Calculated properties

Calculations on an O vacancy in a stack of monoclinic HfO2(001) between TiN(111) electrodes (0.9 Å from the electrode's outer plane at interface 2, at a site bonded to 1 Hf + 3 Ti, 6.3×10¹³ per cm²) with DFT-r2SCAN (remark: one site in one model; only its sign was checked against measurements) yield a Δφbn (positive if EWF rises) of 0.01 eV.